Calculated properties

ordered AlSb0.5As0.5 [P-4m2], cadmium at the aluminum position (Cd_{Al}), ordered alloy, under the most favorable growth conditions for the defect, Δμ_Cd = 0 eV and Δμ_Al = -0.32 eV relative to the elemental phases; r²SCAN+rVV10 with HSE06 band edges (remark: not checked against measurements); formation energy with Fermi level at valence band top (charge -1) 1.34 eV; formation energy with Fermi level in mid gap 0.68 eV
monoclinic P21/c Hf0.25Zr0.75O2 with 12.5% cation-site Sc doping and 3.12% of O sites vacant for charge compensation, σ = 0, single SQS configuration, Zr21Hf7Sc4O62; DFT (LDA) (remark: not checked against measurements); shortest edge of the pseudocubic cell 5.093 Å; middle edge of the pseudocubic cell 5.145 Å; longest edge of the pseudocubic cell 5.232 Å
rutile GeO2 [P42/mnm], Zn on Ge's site, charge 0, spin 1, about Cs symmetry, nucleus: Ge with 6 O at 1.82 to 1.95 Å, 1.95 Å from the atom with the most spin; DFT-HSE06 (remark: the isotropic part lacks core polarization); isotropic ⁷³Ge hyperfine coupling a 6.66 MHz; axial ⁷³Ge hyperfine coupling b (A∥ = a + 2b) -0.15 MHz
ZnTe [F-43m], F on Te's site, charge +1, F relaxed off the site, no free-carrier scattering, 1e20 defects/cm³; HSE06 (partly with r²SCAN force constants) + T-matrix and Boltzmann transport (remark: the same calculation in r2SCAN missed its lab check on dopants that give free carriers); lattice thermal conductivity at 300 K (with only the defect's mass change) 14.7 W/(m K)
(Na, Sc)-codoped w-ZnO with Na on 8.33% and Sc on 8.33% of cation sites, σ = 0, single SQS configuration, Zn40Na4Sc4O48; DFT-HSE06 (remark: not checked against measurements); lattice constant a 3.306 Å; lattice constant c 5.219 Å
amorphous In-Ga oxide (In:Ga = 2:1), Ga atom (bonded to 5 O; 3.84 Å from the defect) at an O vacancy (charge +2; the missing O was bonded to 2 In and 2 Ga; nearest metals In at 1.8 Å, Ga at 2.1 Å, In at 2.2 Å, Ga at 2.6 Å and Ga at 3.4 Å); DFT-r2SCAN (remark: such values missed their lab check; a learned potential made the glass; includes a lasting rearrangement of the glass); quadrupole coupling C_Q of ⁷¹Ga -16.3 MHz; field-gradient asymmetry η 0.82
antipolar orthorhombic Pbca ZrO2 with cation fractions of 3.12% barium and 3.12% molybdenum, σ = 0, single SQS configuration, Zr30BaMoO64; r²SCAN+rVV10 (remark: not checked against measurements); energy relative to the polar Pca21 phase -17.5 meV per formula unit
Al3Ni2 [P-3m1], interstitial boron atom (B_{i}), alternative low-energy site, B kicks out a host Ni atom and occupies its site, coordinated by 8 Al and 3 Ni, 0.23 Å from the nearest ideal Ni position, with host Ni displaced off-lattice; DFT-r2SCAN (remark: not checked against measurements; the lowest interstitial has a host atom off its site, which may take a high barrier to reach); relative energy (above r2SCAN's most stable site, which has B next to 8 Al and 3 Ni, host Ni displaced off the lattice sites; without zero-point energy) 0.07 eV
a-InGaZnO (In:Ga:Zn = 2:1:3), O atom (bonded to 1 In, 1 Ga and 2 Zn; to 1 In, 1 Ga and 1 Zn without the defect; 2.58 Å from the defect) at interstitial H (charge -1; as a hydroxyl; nearest metals Zn at 2.4 Å, Ga at 2.5 Å, Ga at 2.5 Å, Ga at 2.6 Å and Zn at 3.3 Å); DFT-r2SCAN (remark: such values missed their lab check; a learned potential made the glass; metals trap two of the electrons, and in HSE06 such forms are almost never as stable as charge +1; includes a lasting rearrangement of the glass); quadrupole coupling C_Q of ¹⁷O 4.61 MHz; field-gradient asymmetry η 0.21
a-InGaZnO (In:Ga:Zn = 4:1:1), O atom (bonded to 2 In, 1 Ga and 1 Zn at 1.96 to 2.41 Å), quenched, defect-free, sample ID 5; r²SCAN with semicore states (remark: such values missed their lab check; a learned potential made the glass); quadrupole coupling C_Q of ¹⁷O 2.94 MHz
amorphous In-Ga-Zn oxide (In:Ga:Zn = 2:3:1), In atom (bonded to 6 O; to 5 O without the defect; 3.54 Å from the defect) at an O vacancy (charge 0; the missing O was bonded to 2 In, 1 Ga and 1 Zn; nearest metals Zn at 1.6 Å, Ga at 1.7 Å, In at 2.4 Å, In at 2.6 Å and In at 3.5 Å); HSE06 on r²SCAN geometries (remark: such values missed their lab check, which had only other elements; a learned potential made the glass; the sign means little, as η is near 1); quadrupole coupling C_Q of ¹¹⁵In -269 MHz
dried a-SiO2 with strained, exposed Si atoms and 1.4 free OH groups per nm², C atom (in C2H8NSi; bonded to 3 H and N; one of 2 alike) of reacted SiH3(NMe2) (split into C2H8NSi (on O) and H (on Si)), coverage = 0.69/nm2; HSE06 ΔSCF on r²SCAN+rVV10 geometries (remark: not checked against measurements; one small patch, and a learned potential made the glass; the surface is metastable, as it has a lower form; other products may be lower); core-level C 1s binding-energy shift (relative to C bonded to 3 H and N in gaseous SiH3(NMe2)) -0.18 eV
anatase (titania), nickel at the titanium position (Ni_{Ti}), charge -2, spin 1, about D2d symmetry, nucleus: Ti with 6 O at 1.86 to 2.03 Å, 2.99 Å from the atom with the most spin, mean of 4 alike; DFT-HSE06 (remark: hardly checked against measurements for such a metal); principal ⁴⁷Ti hyperfine value (smallest in size) -0.01 MHz; principal ⁴⁷Ti hyperfine value (middle in size) 0.38 MHz; principal ⁴⁷Ti hyperfine value (largest in size) 0.60 MHz; core-polarization part of the isotropic ⁴⁷Ti hyperfine coupling 0.03 MHz
S on O's site near the interface of amorphous HfO2 on monolayer MoS2, 1.4 Å into the amorphous HfO2 from interface 2, at a site bonded to 3 Hf; TASK (remark: one site in one model; includes a wider rearrangement of the stack; the same calculation in HSE06 missed its lab check); effective correlation energy U (charge +1) -1.33 eV
a-Ga2O3, O atom (bonded to 3 Ga at 1.82 to 1.95 Å), quenched, defect-free, sample ID 6; LAK on r²SCAN geometries (remark: such values missed their lab check; a learned potential made the glass); quadrupole coupling C_Q of ¹⁷O 4.30 MHz
Al(CH2CHCH2)(CH3)2 adsorbed on Al-terminated NiAl(100); rev-vdW-DF2 (remark: this method missed its lab check); adsorption energy (negative if bound) -2.67 eV; formation energy (against Al(s), CH4(g) and H2(g)) 1.94 eV
β-Si3N4(0001) with 6.0 Si-H and 6.0 NH per nm², etch step (*N)2(*NH)SiH + HF(g) + NH3(g) → (*N)2SiHF···*NH2 + NH3(g) (HF adding across the Si-N back bond (to *NH), with NH3 as the proton's relay), 1.50 nm² cell; r²SCAN+rVV10 (remark: this method missed its lab check on barriers); activation barrier (from the adsorbed state) 1.08 eV; transition-state energy (relative to the separated reactants) -0.13 eV; reverse barrier (from the adsorbed products) 0.14 eV; overall barrier (largest rise from any state to a later one, desorption included) 1.19 eV
a-InGaZnO (In:Ga:Zn = 2:1:1), O atom (bonded to 3 In; to 4 In without the defect; 3.82 Å from the defect) at interstitial H (charge +1; as a hydroxyl; nearest metals Zn at 2.6 Å, In at 2.7 Å, In at 3.0 Å, In at 3.0 Å and In at 3.0 Å); DFT-r2SCAN (remark: such values missed their lab check; a learned potential made the glass; includes a lasting rearrangement of the glass); quadrupole coupling C_Q of ¹⁷O 4.26 MHz; field-gradient asymmetry η 0.76
orthorhombic antimony sulfide, interstitial magnesium atom (Mg_{i}); DD-RSH-CAM (remark: a further charge may be stable; a lower state may be missing; this method missed its lab check); highest stable charge 2 e; lowest stable charge 0.00 e
reaction Ni(CH2CHCH2)(Cp)* → Ni(CH2CHCH)(Cp)* + H* on Si-terminated NiSi2(111) precovered with 15.6 Ni per nm², cell cross-section 1.15 nm^2; rev-vdW-DF2 (remark: this method missed its lab check on clean surfaces' barriers); activation barrier from the adsorbed reactant 1.08 eV; energy of the transition state relative to the gas-phase reactant -1.39 eV
cubic Y2O3 [Ia-3], Ca on Y's site next to N on O's site, charge +2, spin 1, on the Y site with 6 O at a mean 2.28 Å, about C1 symmetry, nucleus: Y with 5 O at 2.16 to 2.31 Å and 1 N at 2.70 Å, 2.7 Å from the atom with the most spin; DFT-HSE06 (remark: the isotropic part lacks core polarization); principal ⁸⁹Y hyperfine value (smallest in size) -1.62 MHz; principal ⁸⁹Y hyperfine value (middle in size) -1.65 MHz; principal ⁸⁹Y hyperfine value (largest in size) -4.74 MHz
the second intermediate in the aqueous cleavage of the Si-N bond of Si(CH3)(NH2)2-NHSiH3 (a cluster model of SiCN) by HO2⁻ (keeping its O-O bond), 3 further explicit waters, etchant at 1 mol/L, associative path; at this point: adduct; ωB97M-V/SMD//B3LYP-D4; Si-N Wiberg bond order (bond to the leaving group) 0.35; intrinsic atomic orbital charge on the central Si 1.64 e; intrinsic atomic orbital charge on the leaving N -0.97 e; Si-O Wiberg bond order (new bond) 0.52
fluorinated m-ZrO2(-111), F areal density 18.0 × 10¹⁴ cm⁻², reaction Zr(NH2)2* + 2 F* → Zr vacancy + ZrF2(NH2)2(g) at a top Zr atom (originally bonded to 6 F; already out on the surface, 6.4 Å from its lattice site), 1.33 nm² supercell with the surface rebuilt; HSE06-D3(BJ)//r²SCAN+rVV10 (remark: not checked against measurements; a state may be metastable; includes a rearrangement of the surface; the surface has many rebuilt forms, and lower ones may exist; the surface is metastable, as it has a lower form); desorption energy of the etch product 3.16 eV
IrSi (iridium monosilicide) [Pnma], vacancy-mediated silicon self-diffusion, self-diffusion, cell setting with b < a < c; DFT-r2SCAN (remark: not checked against measurements; activation energies built on it missed their lab check); migration barrier (along [010]) 1.19 eV; upper bound on the migration barrier (in all three dimensions) 1.47 eV